Crystal, System, Theory, Remark, Result
amorphous 3:1:1 indium-gallium-zinc oxide, "In atom (neighbours O at 2.09, 2.09, 2.12, 2.25, 2.37 and 2.63 Å; nearest metal Zn at 3.10 Å; 4.82 Å from the defect) at an O vacancy with one H 2.2 Å away (charge 0; as H on metal; the missing O was bonded to 2 In and 1 Ga; the metals nearest to the vacant site are In at 1.7 Å, Ga at 1.9 Å, In at 2.9 Å, Zn at 3.2 Å and In at 3.4 Å)", HSE06 on r2SCAN geometries, not checked against measurements; a learned potential made the glass; it may ionize in a larger cell; this method's Ga and In couplings were 30 to 70% too small in two measured radicals; the isotropic part lacks core polarization; this form is never the stable one in HSE06, ¹¹⁵In isotropic hyperfine coupling constant 159 MHz; smallest-magnitude principal value of the ¹¹⁵In hyperfine tensor 157 MHz; principal ¹¹⁵In hyperfine coupling constant of intermediate magnitude 157 MHz; ¹¹⁵In hyperfine coupling tensor principal component (largest in magnitude) 164 MHz
amorphous indium-zinc oxide (2:1 In:Zn), metal with the most spin at an O vacancy holding one H (charge 0; with one electron trapped on metals), HSE06 on r2SCAN geometries, not checked against measurements; a learned potential made the glass; this method's Ga and In couplings were 30 to 70% too small in two measured radicals; the isotropic part lacks core polarization; such forms are almost never the stable ones; most sites may ionize in a larger cell; some sites aren't minima in HSE06; some sites ionize in HSE06; some sites have a separate and much higher structure than the next lower charge's, "mean ¹¹⁵In Fermi-contact coupling over 11 sites that are In 2891 MHz; A_iso(¹¹⁵In) (min. of 11 sites where that metal is In) 1027 MHz; ¹¹⁵In isotropic hyperfine constant A_iso (highest of the 11 sites at which that atom is In) 5174 MHz; spread (1σ) of the ¹¹⁵In Fermi contact coupling constant over 11 sites where that is In 1328 MHz; isotropic ¹¹⁵In hyperfine coupling, mean over the 3 sites where it's bonded to 3 O 2892 MHz; isotropic ¹¹⁵In hyperfine coupling, mean over the 6 sites where it's bonded to 4 O 2838 MHz"
amorphous In-Ga-Zn oxide (In:Ga:Zn = 5:1:3), "In atom (neighbours O at 2.13, 2.18, 2.19, 2.20 and 2.60 Å; nearest metal Zn at 3.06 Å; 2.04 Å from the defect) with the most spin in its sphere at an O vacancy with one H 2.4 Å away (charge 0; as H on metal; the missing O was bonded to 2 In, 1 Ga and 1 Zn; the metals nearest to the vacant site are In at 2.0 Å, In at 2.0 Å, In at 2.6 Å, In at 3.3 Å and Ga at 3.5 Å)", LAK on r2SCAN geometries, not checked against measurements; a learned potential made the glass; the structure isn't a minimum in HSE06; it may ionize in a larger cell; the isotropic part lacks core polarization; this form is never the stable one in HSE06, ¹¹⁵In isotropic hyperfine coupling constant 2840 MHz; smallest-magnitude principal value of the ¹¹⁵In hyperfine tensor 2783 MHz; principal ¹¹⁵In hyperfine coupling constant of intermediate magnitude 2787 MHz; ¹¹⁵In hyperfine coupling tensor principal component (largest in magnitude) 2949 MHz
amorphous 2:1:3 indium-gallium-zinc oxide, "In atom (neighbours O at 2.03, 2.10, 2.30 and 2.44 Å; nearest metal In at 2.99 Å; 1.72 Å from the defect) with the most spin in its sphere at an O vacancy with one H 2.1 Å away (charge 0; as H on metal; the missing O was bonded to 2 In, 1 Ga and 1 Zn; the metals nearest to the vacant site are In at 1.7 Å, In at 1.8 Å, Ga at 2.5 Å, Zn at 2.6 Å and Zn at 3.2 Å)", r2SCAN, not checked against measurements; a learned potential made the glass; this method's Ga and In couplings were 30 to 70% too small in two measured radicals; the isotropic part lacks core polarization; this form is never the stable one in HSE06, ¹¹⁵In isotropic hyperfine coupling constant 2145 MHz; smallest-magnitude principal value of the ¹¹⁵In hyperfine tensor 2049 MHz; principal ¹¹⁵In hyperfine coupling constant of intermediate magnitude 2056 MHz; ¹¹⁵In hyperfine coupling tensor principal component (largest in magnitude) 2329 MHz
InGaZnO4 in the amorphous phase, "In atom (neighbours O at 2.07, 2.16, 2.18 and 2.31 Å; nearest metal Ga at 2.85 Å; 5.14 Å from the defect) with the most spin in its sphere at an O vacancy holding one H (charge 0; as H on metal; the missing O was bonded to 1 In, 1 Ga and 2 Zn; nearest metals Zn at 2.0 Å, Zn at 2.0 Å, Ga at 2.5 Å, In at 2.6 Å and Ga at 3.3 Å)", HSE06 on r2SCAN geometries, not checked against measurements; a learned potential made the glass; this method's Ga and In couplings were 30 to 70% too small in two measured radicals; the isotropic part lacks core polarization; this form is never the stable one in HSE06, ¹¹⁵In isotropic hyperfine coupling constant 3407 MHz; smallest-magnitude principal value of the ¹¹⁵In hyperfine tensor 3318 MHz; principal ¹¹⁵In hyperfine coupling constant of intermediate magnitude 3322 MHz; ¹¹⁵In hyperfine coupling tensor principal component (largest in magnitude) 3582 MHz
amorphous In-Ga-Zn oxide (In:Ga:Zn = 1:3:2), "In atom (neighbours O at 2.12, 2.14, 2.20, 2.20, 2.21 and 2.25 Å; nearest metal In at 3.19 Å; 5.07 Å from the defect) at an O vacancy with one H 4.2 Å away (charge 0; as H on metal; the missing O was bonded to 2 In and 1 Ga; the metals nearest to the vacant site are Ga at 1.9 Å, Zn at 1.9 Å, Zn at 2.3 Å, In at 3.1 Å and Ga at 3.8 Å)", LAK on r2SCAN geometries, not checked against measurements; a learned potential made the glass; the isotropic part lacks core polarization; this form is never the stable one in HSE06, ¹¹⁵In isotropic hyperfine coupling constant 74.9 MHz; smallest-magnitude principal value of the ¹¹⁵In hyperfine tensor 72.0 MHz; principal ¹¹⁵In hyperfine coupling constant of intermediate magnitude 72.2 MHz; ¹¹⁵In hyperfine coupling tensor principal component (largest in magnitude) 80.3 MHz
amorphous In-Zn oxide (In:Zn = 5:1), "In atom (neighbours O at 2.02, 2.14, 2.21, 2.22, 2.37 and 2.51 Å; nearest metal In at 3.25 Å; 4.41 Å from the defect) at an O vacancy with one H 2.5 Å away (charge 0; as H on metal; the missing O was bonded to 3 In and 1 Zn; the metals nearest to the vacant site are In at 2.0 Å, In at 2.4 Å, In at 2.5 Å, In at 2.5 Å and Zn at 3.7 Å)", HSE06 on r2SCAN geometries, not checked against measurements; a learned potential made the glass; it may ionize in a larger cell; this method's Ga and In couplings were 30 to 70% too small in two measured radicals; the isotropic part lacks core polarization; this form is never the stable one in HSE06, ¹¹⁵In isotropic hyperfine coupling constant 62.8 MHz; smallest-magnitude principal value of the ¹¹⁵In hyperfine tensor 60.6 MHz; principal ¹¹⁵In hyperfine coupling constant of intermediate magnitude 61.0 MHz; ¹¹⁵In hyperfine coupling tensor principal component (largest in magnitude) 66.9 MHz
amorphous In-Ga-Zn oxide (In:Ga:Zn = 2:3:1), "In atom (neighbours O at 2.11, 2.16, 2.17, 2.17, 2.27 and 2.36 Å; nearest metal In at 3.02 Å; 4.2 Å from the defect) at an O vacancy holding one H (charge 0; as H on metal; the missing O was bonded to 1 In and 2 Ga; nearest metals Ga at 1.7 Å, In at 2.2 Å, Ga at 2.4 Å, Ga at 3.4 Å and Ga at 3.8 Å)", HSE06 on r2SCAN geometries, not checked against measurements; a learned potential made the glass; this method's Ga and In couplings were 30 to 70% too small in two measured radicals; the isotropic part lacks core polarization; this form is never the stable one in HSE06, ¹¹⁵In isotropic hyperfine coupling constant 79.6 MHz; smallest-magnitude principal value of the ¹¹⁵In hyperfine tensor 76.8 MHz; principal ¹¹⁵In hyperfine coupling constant of intermediate magnitude 77.1 MHz; ¹¹⁵In hyperfine coupling tensor principal component (largest in magnitude) 84.9 MHz
amorphous indium-gallium oxide (3:1 In:Ga), "In atom (neighbours O at 2.07, 2.10, 2.13, 2.22 and 2.23 Å; nearest metal Ga at 2.89 Å; 2.35 Å from the defect) at an O vacancy (charge +1; the missing O was bonded to 2 In and 1 Ga; nearest metals Ga at 1.7 Å, In at 2.3 Å, In at 2.4 Å, In at 3.1 Å and Ga at 3.5 Å)", HSE06 on r2SCAN geometries, not checked against measurements; a learned potential made the glass; this method's Ga and In couplings were 30 to 70% too small in two measured radicals; the isotropic part lacks core polarization; this form is never the stable one in HSE06, ¹¹⁵In isotropic hyperfine coupling constant 120 MHz; smallest-magnitude principal value of the ¹¹⁵In hyperfine tensor 105 MHz; principal ¹¹⁵In hyperfine coupling constant of intermediate magnitude 108 MHz; ¹¹⁵In hyperfine coupling tensor principal component (largest in magnitude) 148 MHz
amorphous indium-gallium oxide (1:1 In:Ga), "In atom (neighbours O at 2.08, 2.10, 2.13 and 2.23 Å; H at 1.89 Å; nearest metal In at 3.15 Å; 1.89 Å from the defect) at an O vacancy holding one H (charge 0; as H on metal; the missing O was bonded to 2 In and 1 Ga; nearest metals Ga at 2.0 Å, In at 2.0 Å, In at 2.1 Å, In at 3.7 Å and Ga at 3.7 Å)", LAK on r2SCAN geometries, not checked against measurements; a learned potential made the glass; it may ionize in a larger cell; the isotropic part lacks core polarization; this form is never the stable one in HSE06, ¹¹⁵In isotropic hyperfine coupling constant -113 MHz; smallest-magnitude principal value of the ¹¹⁵In hyperfine tensor -85.0 MHz; principal ¹¹⁵In hyperfine coupling constant of intermediate magnitude -125 MHz; ¹¹⁵In hyperfine coupling tensor principal component (largest in magnitude) -129 MHz
amorphous In-Ga-Zn oxide (In:Ga:Zn = 3:1:2), "In atom (neighbours O at 2.14, 2.17, 2.18, 2.24 and 2.27 Å; H at 1.93 Å; nearest metal Zn at 3.19 Å; 1.93 Å from the defect) at an O vacancy with one H 2.2 Å away (charge 0; as H on metal; the missing O was bonded to 2 In and 1 Ga; the metals nearest to the vacant site are Ga at 1.7 Å, In at 2.0 Å, In at 2.4 Å, Ga at 3.4 Å and Zn at 3.5 Å)", r2SCAN, not checked against measurements; a learned potential made the glass; this method's Ga and In couplings were 30 to 70% too small in two measured radicals; the isotropic part lacks core polarization; this form is never the stable one in HSE06, ¹¹⁵In isotropic hyperfine coupling constant 242 MHz; smallest-magnitude principal value of the ¹¹⁵In hyperfine tensor 225 MHz; principal ¹¹⁵In hyperfine coupling constant of intermediate magnitude 227 MHz; ¹¹⁵In hyperfine coupling tensor principal component (largest in magnitude) 274 MHz
amorphous indium-gallium oxide (2:1 In:Ga), "In atom (neighbours O at 2.06, 2.10, 2.16 and 2.16 Å; nearest metal In at 3.18 Å; 2.01 Å from the defect) at an O vacancy (charge +1; the missing O was bonded to 2 In and 1 Ga; nearest metals In at 2.0 Å, Ga at 2.0 Å, In at 2.0 Å, In at 3.5 Å and In at 3.9 Å)", HSE06 on r2SCAN geometries, not checked against measurements; a learned potential made the glass; the structure isn't a minimum in HSE06; it may ionize in a larger cell; this method's Ga and In couplings were 30 to 70% too small in two measured radicals; the isotropic part lacks core polarization; this form is never the stable one in HSE06, ¹¹⁵In isotropic hyperfine coupling constant 1745 MHz; smallest-magnitude principal value of the ¹¹⁵In hyperfine tensor 1701 MHz; principal ¹¹⁵In hyperfine coupling constant of intermediate magnitude 1705 MHz; ¹¹⁵In hyperfine coupling tensor principal component (largest in magnitude) 1827 MHz
amorphous 1:4:1 indium-gallium-zinc oxide, metal with the most spin at an O vacancy holding one H (charge 0; with one electron trapped on metals), HSE06 on r2SCAN geometries, not checked against measurements; a learned potential made the glass; this method's Ga and In couplings were 30 to 70% too small in two measured radicals; the isotropic part lacks core polarization; such forms are almost never the stable ones; most sites may ionize in a larger cell; some sites aren't minima in HSE06, mean ¹¹⁵In Fermi-contact coupling over 4 sites that are In 6531 MHz; A_iso(¹¹⁵In) (min. of 4 sites where that metal is In) 5268 MHz; ¹¹⁵In isotropic hyperfine constant A_iso (highest of the 4 sites at which that atom is In) 7671 MHz; spread (1σ) of the ¹¹⁵In Fermi contact coupling constant over 4 sites where that is In 991 MHz
amorphous indium-gallium oxide (1:5 In:Ga), "In atom (neighbours O at 2.05, 2.09, 2.13, 2.18, 2.30 and 2.36 Å; nearest metal Ga at 2.99 Å; 2.71 Å from the defect) at an O vacancy with one H 3.1 Å away (charge 0; as a hydroxyl; the missing O was bonded to 1 In and 2 Ga; the metals nearest to the vacant site are Ga at 1.5 Å, Ga at 1.5 Å, Ga at 3.0 Å, In at 3.0 Å and In at 3.4 Å)", r2SCAN, not checked against measurements; a learned potential made the glass; this method's Ga and In couplings were 30 to 70% too small in two measured radicals; the isotropic part lacks core polarization; this form is never the stable one in HSE06, ¹¹⁵In isotropic hyperfine coupling constant 50.2 MHz; smallest-magnitude principal value of the ¹¹⁵In hyperfine tensor 48.7 MHz; principal ¹¹⁵In hyperfine coupling constant of intermediate magnitude 49.3 MHz; ¹¹⁵In hyperfine coupling tensor principal component (largest in magnitude) 52.6 MHz
amorphous indium-zinc oxide (1:2 In:Zn), "In atom (neighbours O at 2.06, 2.10, 2.12, 2.18 and 2.23 Å; nearest metal Zn at 3.11 Å; 2.41 Å from the defect) at an O vacancy holding one H (charge 0; as H on metal; the missing O was bonded to 1 In and 3 Zn; nearest metals Zn at 2.0 Å, Zn at 2.3 Å, Zn at 2.3 Å, In at 2.4 Å and Zn at 2.7 Å)", LAK on r2SCAN geometries, not checked against measurements; a learned potential made the glass; it may ionize in a larger cell; the isotropic part lacks core polarization; this form is never the stable one in HSE06, ¹¹⁵In isotropic hyperfine coupling constant -5.9 MHz; smallest-magnitude principal value of the ¹¹⁵In hyperfine tensor 1.6 MHz; principal ¹¹⁵In hyperfine coupling constant of intermediate magnitude -8.6 MHz; ¹¹⁵In hyperfine coupling tensor principal component (largest in magnitude) -10.8 MHz
amorphous indium-gallium oxide (1:2 In:Ga), "In atom (neighbours O at 2.12, 2.14, 2.15, 2.15 and 2.18 Å; nearest metal Ga at 2.99 Å; 4.32 Å from the defect) at an O vacancy holding one H (charge 0; as H on metal; the missing O was bonded to 1 In and 2 Ga; nearest metals Ga at 1.8 Å, In at 2.2 Å, Ga at 2.3 Å, Ga at 3.3 Å and Ga at 3.7 Å)", LAK on r2SCAN geometries, not checked against measurements; a learned potential made the glass; the isotropic part lacks core polarization; this form is never the stable one in HSE06, ¹¹⁵In isotropic hyperfine coupling constant 161 MHz; smallest-magnitude principal value of the ¹¹⁵In hyperfine tensor 157 MHz; principal ¹¹⁵In hyperfine coupling constant of intermediate magnitude 157 MHz; ¹¹⁵In hyperfine coupling tensor principal component (largest in magnitude) 170 MHz